crystal, case, theory, remark, result
bilayer of α-In2Se3-type In2Te3 (fourfold side down) on α-In2Se3-type In2Te3 (fourfold side up) in AcBbA AcCbA stacking, "stacking sequence read from the bottom up, capital letters denote anions", optB86b-vdW, not checked against measurements; sensitive to the choice of valence shells, interlayer spacing d (between the facing atomic planes) 4.138 angstrom
amorphous SiO2 surface at a coverage of 4.1 Si-CH3 groups per nm², "C atom (in a molecule with no bond to the surface; bonded to 2 H and 2 C; one of 2 alike) of intact adsorbed BuPO3H2, areal coverage of 0.69 per square nanometer", r2SCAN ΔSCF on r2SCAN+rVV10 geometries, "not checked against measurements; one small patch, and a learned potential made the glass", "core-level C 1s binding-energy shift (relative to C bonded to 2 H and 2 C in gaseous BuPO3H2, a mean over 2 such atoms) -0.93 eV; initial-state part of the C 1s shift (relative to C bonded to 2 H and 2 C in gaseous BuPO3H2, a mean over 2 such atoms) -0.34 eV; final-state (screening) part of the C 1s shift (relative to C bonded to 2 H and 2 C in gaseous BuPO3H2, a mean over 2 such atoms) -0.59 eV"
gas-phase abstraction Cu(hfac)(vtms) + H → Cu(Si(CH2)(CH3)2(CHCH2))(hfac) + H2, "hfac: hexafluoroacetylacetonate, vtms: vinyltrimethylsilane, SiC5H12", transition-state theory with Eckart tunneling on PBE0-D3(BJ)//ωB97X-D3(BJ), not checked against measurements, decadic logarithm of the reaction rate constant in cm³ per molecule per second at 100 °C in the high-pressure limit -14.0; decadic logarithm of the reaction rate constant in cm³ per molecule per second at 200 °C in the high-pressure limit -13.3; decadic logarithm of the reaction rate constant in cm³ per molecule per second at 300 °C in the high-pressure limit -12.8; decadic logarithm of the reaction rate constant in cm³ per molecule per second at 400 °C in the high-pressure limit -12.5
short-circuited Mo(110)/HfO2(001)/Mo(110) capacitor with a polar Pca2_1 film, "8 cation planes thick, bcc Mo strained to fit the film, abrupt single-domain model, polarization counted from cubic fluorite, with 1/2 N added for each outermost cation at its top interface", TASK on r2SCAN+rVV10 geometries, not checked against measurements, "ΔΦ_Bn (mean of top and bottom interfaces, up minus down polarization) -0.31 eV"
F-terminated Ge(100)-(2×1) (one F per dimer atom), "etch step (*Ge)2(*GeF)GeF + H2O(g) → (*Ge)2GeF(OH) + *GeHF (H2O breaking the Ge-Ge dimer bond), 1.28 nm² supercell", r2SCAN+rVV10, not checked against measurements, adsorption energy E_ads before reaction (negative = exothermic) -0.76 eV; reaction energy from separated reactants to product -0.78 eV
SiO2 on a 4H-SiC(1-100) substrate, "interstitial H (charge -1; 5.5 Å into the 4H-SiC from the interface; nearest its centre are H at 0.0 Å, Si at 1.7 Å and Si at 1.8 Å) in a stack", PBEsol on HSE06 geometries, atoms' shifts narrowly missed their lab check; one small model of the interface, initial-state shift in the 2p binding energy of one silicon atom caused by the defect centered 1.7 Å away -0.54 eV; defect-induced Si 2p BE shift without final-state effects (mean of 2 atoms 1.8 Å from the defect center) -0.52 eV; defect-induced initial-state C 1s binding-energy shift averaged over 2 atoms 2.2 Å from the defect center (lower-valued of 2 site types at that distance) -0.68 eV; defect-induced initial-state C 1s binding-energy shift averaged over 3 atoms 2.2 Å from the defect center (higher-valued of 2 site types at that distance) -0.43 eV; initial-state shift in the 1s binding energy of one carbon atom caused by the defect centered 2.3 Å away -0.67 eV; defect-induced Si 2p BE shift without final-state effects (mean of 3 atoms 2.6 Å from the defect center) -0.35 eV
amorphous indium gallium zinc oxide with an atomic ratio of In:Ga:Zn = 5:1:3, "O atom (bonded to 1 Ga and 3 Zn; 3.14 Å from the defect) at an O vacancy (charge +2; the missing O was bonded to 1 In, 1 Ga and 1 Zn; nearest metals Ga at 1.8 Å, Zn at 2.1 Å, In at 2.4 Å, Zn at 3.3 Å and In at 3.4 Å)", DFT-r2SCAN, such values missed their lab check; a learned potential made the glass, C_Q(¹⁷O) -3.53 MHz; EFG asymmetry parameter η 0.58
amorphous indium gallium zinc oxide with an atomic ratio of In:Ga:Zn = 1:1:2, "H atom (neighbours Zn at 1.64 Å (which has 3 O), Zn at 1.84 Å (4 O); nearest O at 2.31 and 2.56 Å) at an O vacancy with one H 3.6 Å away (charge 0; as H on metal; the missing O was bonded to 1 In, 1 Ga and 2 Zn; the metals nearest to the vacant site are In at 2.0 Å, In at 2.0 Å, Zn at 2.1 Å, Ga at 2.6 Å and Zn at 3.3 Å)", HSE06 on r2SCAN geometries, not checked against measurements; a learned potential made the glass; it may ionize in a larger cell; this form is never the stable one in HSE06, ¹H isotropic hyperfine coupling constant 9.7 MHz; principal hyperfine parameter A_ii of ¹H (smallest in magnitude) 8.7 MHz; intermediate-magnitude principal value of the ¹H hyperfine tensor 9.2 MHz; ¹H hyperfine interaction along the principal axis of strongest coupling 11.1 MHz